Simulation summary

RbNaCa2AsSb (P4mm) by MGGAC (remark: doubtful) → harmonic average of the effective mass of holes over crystal directions 1.439 m_0
tetragonal NaCuGaBO4 (I-4) by PBEsol (remark: doubtful: the gap is so narrow that the bands may be inverted) → harmonic average of the effective mass of holes over crystal directions 6.101 m_0